DFT results

Compound	Theory	Ideal work of separation (W_sep) [J m-2]	Shortest interfacial contact distance [Å]	Work function difference (TiGa3 minus TaN) [eV]
tetragonal TiGa3(001)/cubic TaN(100)	r2SCAN+rVV10	2.85	2.00	1.07